Q: What does DFT-PBEsol give for In replacing Cd (site 3 of 3) in ordered Cd0.75Zn0.25S0.5Se0.5 (space group Pm, No. 6) (16.7% In-doped, at a (001) biaxial strain of +1.2% (ordered structure's axes))?
A: The lattice parameter a is 7.176 Å, the b-axis length is 4.178 Å, the c-axis lattice parameter is 7.241 Å, the ⟨d⟩ from the doped site to its 4 NNs is 2.634 Å and the per-atom volume change ΔV/V0 is 0.820 %.

Q: What does DFT-PBE give for Ta replacing Nb in NbHfN2 (space group P-6m2, No. 187) (25% Ta doping)?
A: The lattice parameter a is 3.049 Å, the c-axis lattice parameter is 5.554 Å, the ⟨d⟩ from the doped site to its 6 NNs is 2.208 Å and the per-atom volume change ΔV/V0 is -0.002 %.

Q: What does DFT-PBE give for Cd replacing Al (site 2 of 3) in Al5W (space group P6322, No. 182) (1/30 substitution)?
A: The lattice parameter a is 4.936 Å, the c-axis lattice parameter is 8.898 Å, the ⟨d⟩ from the doped site to its 12 NNs is 2.842 Å and the per-atom volume change ΔV/V0 is 1.167 %.

Q: What does DFT-PBEsol give for In replacing Si in zinc-blende carborundum (1/16 substitution)?
A: The lattice parameter a is 4.398 Å, the ⟨d⟩ from the doped site to its 4 NNs is 2.134 Å and the per-atom volume change ΔV/V0 is 3.001 %.

Q: What does DFT-PBEsol give for As replacing Si (site 1 of 2) in PdPtSi2 (space group P21/m, No. 11) (-3% biaxial strain in the (010) plane (indexed on the ordered cell), 1 in 16)?
A: The lattice parameter a is 5.376 Å, the b-axis length is 3.715 Å, the c-axis lattice parameter is 5.799 Å, the ⟨d⟩ from the doped site to its 8 NNs is 2.644 Å and the per-atom volume change ΔV/V0 is 0.783 %.

Q: What does DFT (LDA) give for Br replacing O (next to 2 Ta) in NbTaO5 (space group Pm, No. 6) (1/20 substitution)?
A: The lattice parameter a is 3.811 Å, the b-axis length is 3.871 Å, the c-axis lattice parameter is 6.925 Å, the ⟨d⟩ from the doped site to its 2 NNs is 2.572 Å and the per-atom volume change ΔV/V0 is 0.295 %.

Task: estimate the DFT-PBE result for C substituting for N (site 2 of 4) in Al2TaNbN4O2 (space group P1) (12.5% C).
Answer: lattice parameter a 5.521 Å, b-axis length 5.834 Å, c-axis lattice parameter 5.857 Å, ⟨d⟩ from the doped site to its 3 NNs 1.985 Å and per-atom volume change ΔV/V0 1.901 %

Task: estimate the PBE+D3(BJ) result for TaSn2Se6 (space group P-3m1).
Answer: lattice parameter a 3.709 Å and c-axis lattice parameter 18.20 Å